Calculated properties

crystal  case  functional  remark  result
adsorbed Al(CH3CH(CH2)CH3)2F on the Al–Co-terminated (110) surface of CoAl  -  optB88-vdW//rev-vdW-DF2  the same calculation in rev-vdW-DF2 missed its lab check; some starts fell apart, so it may be short-lived  adsorption energy (negative if bound) -2.10 eV; formation energy (against Al(s), CH4(g), HF(g) and H2(g)) 1.44 eV
SiHMe3 adsorbed on fluorinated monoclinic HfO2(001), with 7.6 bridging F per nm²  0.95 intact molecules per nm²  rev-vdW-DF2//r2SCAN+rVV10  not checked against measurements; one of several forms of this termination; the surface is metastable, as it has a lower form  adsorption energy (negative if bound) -0.74 eV
SOCl2 adsorbed on the (0001) face of β-Si3N4 carrying 6.0 × 10¹⁴ cm⁻² NH2 and 6.0 × 10¹⁴ cm⁻² NH  0.67 intact molecules per nm²  ωB97M-V//r2SCAN+rVV10  not checked against measurements  adsorption energy (negative if bound) -0.78 eV
HI adsorbed on bare Mo(110)  coverage 0.89 per nm², intact  r2SCAN+rVV10  this method missed its lab check; at best metastable, as a reacted form is lower in r2SCAN+rVV10  adsorption energy (negative if bound) -1.01 eV
CO2 adsorbed on Si(111), with one H on each top Si atom  coverage 0.87 per nm², intact  HSE06-D3//r2SCAN+rVV10  not checked against measurements  adsorption energy (negative if bound) -0.16 eV
EtOH adsorbed on amorphous SiO2 with 2.1 OSiMe3 and 2.1 OH per nm²  coverage 0.69 per nm², intact  rev-vdW-DF2//r2SCAN+rVV10  not checked against measurements; distant slab atoms move, so it may depend on the cell's size; one small patch, and a learned potential made the glass; the surface is metastable, as it has a lower form  adsorption energy (negative if bound) -0.73 eV
ZrCp(NMe2)3 adsorbed on fluorinated α-Al2O3(0001), with 15.3 bridging F per nm²  0.73 intact molecules per nm²  rev-vdW-DF2//r2SCAN+rVV10  not checked against measurements  adsorption energy (negative if bound) -0.50 eV
CH2 on an otherwise clean Ru(0001) surface  0.99 intact molecules per nm²  r2SCAN+rVV10  this method missed its lab check  adsorption energy (negative if bound) -4.60 eV
O3 adsorbed on Si0.5Ge0.5(100)-(2×1), with one Cl on each dimer atom  coverage 0.82 per nm², intact  ωB97M-V//r2SCAN+rVV10  not checked against measurements; one random arrangement of the alloy; at best metastable, as a reacted form is lower in r2SCAN+rVV10; a bond of the surface opens  adsorption energy (negative if bound) -1.79 eV
atomic N adsorbed on bare W(110)  coverage 0.88 per nm²  RPBE  the same calculation in r2SCAN+rVV10 missed its lab check  adsorption energy (negative if bound) -6.62 eV; adsorption energy (against half a free N2 molecule) -1.56 eV
SiMe3(NMe2) adsorbed on hydroxylated anatase TiO2(001), with 4.7 terminal OH per nm²  0.78 intact molecules per nm²  RPA+rSE@PBEsol//r2SCAN+rVV10  not checked against measurements; the real surface's reconstruction is left out; at best metastable, as a reacted form is lower in r2SCAN+rVV10  adsorption energy (negative if bound) -1.09 eV
NH3 on O-precovered Ir(111) (quarter monolayer, fcc hollows, 2×2 periodicity)  0.98 intact molecules per nm²  vdW-DF2  not checked against measurements  adsorption energy (negative if bound) -1.16 eV
MoI3 on the Mo/Si-terminated (110) surface of tetragonal MoSi2  -  optB88-vdW//rev-vdW-DF2  the same calculation in rev-vdW-DF2 missed its lab check  adsorption energy (negative if bound) -5.68 eV; formation energy (against Mo(s), HI(g) and H2(g)) -5.09 eV
SiH2Cl2 adsorbed on clean cubic TaN(100) (distorted)  0.65 intact molecules per nm²  r2SCAN+rVV10  this method missed its lab check; the thin slab distorts; the surface is metastable, as it has a lower form; at best metastable, as a reacted form is lower in r2SCAN+rVV10  adsorption energy (negative if bound) -2.57 eV
HN(CH3)2/IrSi(011), Si-terminated, axes b < a < c  -  rev-vdW-DF2  this method missed its lab check  adsorption energy (negative if bound) -1.71 eV; formation energy (against CH4(g), NH3(g) and H2(g)) 0.18 eV